DFT results

formula & symmetry & system & functional & bulk modulus [GPa] & expt. \\
\hline
trigonal NaCaLaCl$_{6}$ & P312 & - & PET-MAD-S 1.6 (machine-learned potential) & 27 & - \\
PtNiAl3 & P3m1 & - & PET-OMat-S (machine-learned potential) & 140 & - \\
trigonal GeSSe & P3m1 & - & rVV10 & 37 & - \\
zinc blende ZnO & - & - & LDA & 163 & ZnO (hexagonal, P63mc): bulk modulus = 143 GPa (293 K, polycrystal average from single-crystal data) \\
Rb3As5O9 & P31m & - & SevenNet-l3i5 (machine-learned potential) & 14 & - \\
ScFeRh & Imma & - & PET-OMat-S (machine-learned potential) & 109 & - \\
trigonal InAuNiSn & P3m1 & - & MACE-MPA-0 (machine-learned potential) & 83 & - \\
wurtzite magnesium sulphide & - & - & MACE-MPA-0 (machine-learned potential) & 55 & MgS (Fm-3m): bulk modulus = 78.9 GPa \\
InBPSb & R3m & on the lattice of InBPAs & PBEsol & 124 & - \\
Ag2GaAlO4 & P-3m1 & - & PBEsol & 163 & - \\
trigonal NbSiC$_{2}$ & P3m1 & - & PET-MAD-S 1.6 (machine-learned potential) & 198 & - \\
tetragonal Ba$_{3}$TaHf$_{2}$O$_{9}$ & P4/mmm & - & MACE-MPA-0 (machine-learned potential) & 159 & - \\
Pt4CuAl10 & I4/mmm & - & SevenNet-l3i5 (machine-learned potential) & 115 & - \\
tetragonal ordered SnTe$_{0.5}$S$_{0.5}$ & P4/mmm & lattice parameters set to Pb$_{2}$TeS values & SevenNet-l3i5 (machine-learned potential) & 28 & - \\
tetragonal Ni$_{4}$MnCu$_{3}$ & I4/mmm & - & MACE-MPA-0 (machine-learned potential) & 159 & - \\
rhombohedral PbCdSTe & R3m & - & PET-OMat-S (machine-learned potential) & 47 & - \\
YInN2 & P4/mmm & at 3 GPa & PBE & 164 & - \\
Sn2Ge3Se3Te2 & R3m & - & PET-OMAD-S (machine-learned potential) & 40 & - \\
rhombohedral Co$_{2}$Pd$_{2}$Fe & R3m & - & EAM (force field) & 173 & - \\
cubic SrWO$_{3}$ & Pm-3m & - & PBEsol & 212 & - \\
orthorhombic MoSnSe$_{4}$ & Imma & - & MACE-MPA-0 (machine-learned potential) & 26 & - \\
cubic barium yttrium niobate & Fm-3m & - & r2SCAN & 148 & - \\
ZrSiC2 & P3m1 & - & PET-MAD-S 1.6 (machine-learned potential) & 164 & - \\
orthorhombic MnVS$_{4}$ & Cmmm & - & MACE-MPA-0 (machine-learned potential) & 76 & - \\
rhombohedral Si$_{5}$C$_{3}$Ge$_{2}$ & R3m & - & MACE-MPA-0 (machine-learned potential) & 103 & - \\
trigonal BaCd$_{2}$Sb$_{2}$ & P-3m1 & - & r2SCAN & 41 & - \\
wurtzite Si$_{0.5}$Ge$_{0.5}$ & P6$_{3}$mc & - & SevenNet-l3i5 (machine-learned potential) & 72 & - \\
trigonal Au$_{3}$In$_{4}$Sn$_{2}$ & P-3m1 & P-3m1 chemical order, 67% hetero-pairs & PET-OMat-S (machine-learned potential) & 44 & - \\
orthorhombic ordered ZnSe$_{0.5}$Te$_{0.5}$ & Pmn2$_{1}$ & - & PBEsol+D3 & 58 & - \\
hexagonal NbW$_{2}$MoSe$_{8}$ & P-6m2 & - & GFN1-xTB (tight binding) & 52 & - \\
hexagonal elemental tin & P6$_{3}$/mmc & - & GFN1-xTB (tight binding) & 58 & Sn (I41/amd): bulk modulus = 52 GPa (polycrystal, annealed, commercial purity) \\
orthorhombic B$_{3}$As$_{2}$Sb & Imm2 & lattice parameters set to B$_{3}$P$_{2}$Sb values & revPBE+D3(BJ) & 203 & - \\